DFT results

WC gives NaBeAs (sodium beryllium arsenide) in P4/nmm, #129 (remark: doubtful: it includes the strain energy of another functional's geometry) a ΔE relative to P63/mmc of -0.86 meV per atom. r2SCAN+rVV10 predicts that BN in Fmm2, #42 has a ΔE relative to P63/mmc of 1.95 meV per atom. DFT-PBEsol gives Hf2N2S in P-3m1, #164 a ΔE relative to P63/mmc of 17.69 meV per atom. DFT-HSE06 predicts that delafossite AgAlO2 in R-3m, #166 (remark: doubtful: it includes the strain energy of another functional's geometry) has a ΔE relative to P63/mmc of -0.31 meV per atom. SevenNet-0 (machine-learned potential) predicts that ScSe (scandium selenide) in P-6m2, #187 has a ΔE relative to P63/mmc of 59.96 meV per atom. DFT-HSE06 predicts that intermetallic LaAl3 in R-3m, #166 (remark: doubtful: it includes the strain energy of another functional's geometry) has a ΔE relative to P63/mmc of 80.45 meV per atom. vdW-DF3-opt1 predicts that LaTeF in P4/nmm (remark: doubtful: it includes the strain energy of another functional's geometry) has a ΔE relative to P63/mmc of 26.79 meV per atom. DFT-r2SCAN gives Hf2CS in R-3m, #166 a ΔE relative to P63/mmc of 86.19 meV per atom. rigid-ion Morse (force field) gives BaO (barium oxide) in F-43m, #216 a ΔE relative to P63/mmc of 282.3 meV per atom. DFT (LDA) gives MgHf2C in R3m (remark: doubtful: it includes the strain energy of another functional's geometry) a ΔE relative to P63/mmc of 3.66 meV per atom. DFT-r2SCAN gives Mg3BN3 in P4/mmm, #123 a ΔE relative to P63/mmc of 49.29 meV per atom. SevenNet-0 (machine-learned potential) gives intermetallic NbRu3 in I4/mmm, #139 a ΔE relative to P63/mmc of 25.21 meV per atom.